{"formula": "WRu4Sr8TeO24", "sg": "C2/m", "xc": "r2SCAN", "E_f [eV/atom]": -2.24}
{"formula": "yttrium niobium carbide YNb3C3", "sg": "P-31m", "xc": "r2SCAN", "atomic volume [Å³/atom]": 13.8}
{"formula": "strontium lanthanum aluminum oxide Sr2LaAlO5", "sg": "C2", "case": "spin polarisation off", "xc": "r2SCAN+U", "calculated VBM–CBM gap [eV]": 3.54}
{"formula": "Ti-Fe-Rh-Sn compound Ti3Fe2Rh3Sn3", "sg": "Imm2", "xc": "r2SCAN", "site magnetic moment (max.) [μB]": 2.39, "saturation magnetization [T]": 0.00, "magnitude of the spin polarisation P at the Fermi energy [%]": 0.00, "energetic preference for ferromagnetism over the lowest-lying alternative ordering [meV per magnetic atom]": -128}
{"formula": "scandium zirconium nitride Sc4ZrN2", "sg": "I4/mmm", "xc": "r2SCAN", "atomic volume [Å³/atom]": 16.7}
{"formula": "Cu2GeO5", "sg": "Pm", "xc": "r2SCAN", "atomic volume [Å³/atom]": 10.7}
{"formula": "C28H2O10N28S4", "sg": "P-1", "xc": "G0W0 from r2SCAN", "calculated minimum direct gap minus fundamental gap from G0W0, excluding exciton binding [eV]": 0.01}
{"formula": "Fe3GaRh2O9", "sg": "P63/mcm", "case": "(10-10) surface", "xc": "r2SCAN+U", "E_surf [J m⁻²]": 1.47}
{"formula": "titanium manganese nickel silicide Ti2MnNiSi2", "sg": "Pmn2_1", "case": "double counting: fixed, bands: pbesol, kelvin: 600", "xc": "PBEsol+DMFT at 600 K with a fixed double counting, paramagnetic", "gap in the paramagnetic DMFT spectral function [eV]": 0.0, "DMFT mass renormalization": 1.95, "electronic specific heat coefficient γ per formula unit from dynamical mean-field theory [mJ/(mol K²)]": 26.0, "long-lived local magnetic moment (DMFT) [μB]": 1.23, "DMFT local moment μ_loc (instantaneous) [μB]": 2.29}
{"formula": "triclinic nickel(II) metavanadate", "case": "(010) facet", "xc": "r2SCAN+U", "ionization potential (IP) [eV]": 7.80}
{"formula": "VTiLiC14S4", "sg": "P1", "case": "double counting: fixed, bands: pbesol, kelvin: 600", "xc": "PBEsol+DMFT at 600 K with a fixed double counting", "magnetic-ion contribution to the states at the poorer edge of the DMFT gap (0 if there is no gap or a wide band sets it) [%]": 0.00}
{"formula": "cobalt molybdenum nitride Co2Mo5N8", "sg": "P2/m", "case": "double counting: fixed, bands: r2scan, kelvin: 600", "xc": "r2SCAN+DMFT at 600 K with a fixed double counting, paramagnetic", "gap in the paramagnetic DMFT spectral function [eV]": 0.0, "maximum persistent local magnetic moment along one axis in the paramagnetic state (DMFT) [μB]": 0.83, "maximum instantaneous local moment along a single axis (DMFT) [μB]": 1.76}
{"formula": "Ge2TeO6", "sg": "P-31m", "xc": "AFQMC on cohesion (against r2SCAN)", "auxiliary-field quantum Monte Carlo correction to the cohesive energy [eV/atom]": -0.01}
{"formula": "Sr2Ge2Si", "sg": "P4_2/mcm", "xc": "r2SCAN", "crystal density [g/cm3]": 4.14, "E_hull (compound itself excluded from the hull) [meV per atom]": 11, "cohesive energy [eV/atom]": 3.78, "DOS(E_F) [per eV per atom]": 0.29}
{"formula": "MnNH", "sg": "P4/nmm", "xc": "HSE06", "calculated E_g^dir [eV]": 2.25}
{"formula": "samarium bismuth molybdenum oxide SmBiMoO5", "sg": "P-1", "xc": "r2SCAN+rVV10", "crystal density [g/cm3]": 7.45, "E_hull (compound itself excluded from the hull) [meV per atom]": 126, "DOS(E_F) [per eV per atom]": 0.05}
{"formula": "Co4GeSi", "sg": "P3m1", "xc": "r2SCAN", "magnetic moment [μ_B/atom]": 0.75}
{"formula": "zinc chromium oxide Zn3Cr2O8", "sg": "Cmce", "xc": "r2SCAN+U", "atomic volume [Å³/atom]": 10.9}
{"formula": "strontium hafnium tin sulfide SrHfSnS5", "sg": "C2/m", "xc": "r2SCAN", "crystal density [g/cm3]": 4.86, "E_hull (compound itself excluded from the hull) [meV per atom]": 23, "cohesive energy [eV/atom]": 4.75}
{"formula": "zirconium tungsten oxide Zr2WO7", "sg": "C2", "xc": "r2SCAN+rVV10", "E_f [eV/atom]": -3.15}
{"formula": "zinc aluminum selenide", "sg": "C2/m", "xc": "r2SCAN", "E_f [eV/atom]": -0.83}
{"formula": "AlHTe", "sg": "Pnnm", "xc": "r2SCAN+rVV10", "E_f [eV/atom]": -0.29}
{"formula": "Fe5SiB2", "sg": "I4/mcm", "case": "(112) facet", "xc": "PBEsol", "E_surf [J m⁻²]": 2.78}
{"formula": "nickel aluminum oxide Ni2Al2O5", "sg": "Pmma", "xc": "r2SCAN+U+rVV10", "atomic volume [Å³/atom]": 9.2}
{"formula": "BiNi4O8", "sg": "R-3m", "xc": "r2SCAN", "crystal density [g/cm3]": 5.99, "cohesive energy [eV/atom]": 4.37}
{"formula": "calcium gallium oxide Ca2Ga2O5", "sg": "Ima2", "xc": "r2SCANh", "calculated VBM–CBM gap [eV]": 3.91}
{"formula": "chromium germanide CrGe3", "sg": "P6/mmm", "case": "spin polarisation off", "xc": "r2SCAN", "E_f [eV/atom]": 0.31}
{"formula": "manganese cobalt carbide Mn2Co2C", "sg": "P4/mmm", "xc": "r2SCAN", "bulk elastic modulus [GPa]": 142}
{"formula": "strontium manganese hafnium nitride SrMn3HfN5", "sg": "R3m", "xc": "r2SCAN", "remark": "the magnetic order is undecided", "magnetic moment [μ_B/atom]": 0.00}
{"formula": "zirconium tin germanide ZrSnGe2", "sg": "P6_3/mmc", "xc": "r2SCAN", "magnetic moment [μ_B/atom]": 0.00}
{"formula": "nickel iron selenide NiFe2Se3", "sg": "R-3c", "xc": "r2SCAN+rVV10", "magnetic moment [μ_B/atom]": 0.00}
{"formula": "Co6Ir", "sg": "C2/c", "xc": "r2SCAN", "crystal density [g/cm3]": 11.44, "E_hull (compound itself excluded from the hull) [meV per atom]": 19, "cohesive energy [eV/atom]": 5.05, "DOS(E_F) [per eV per atom]": 0.77}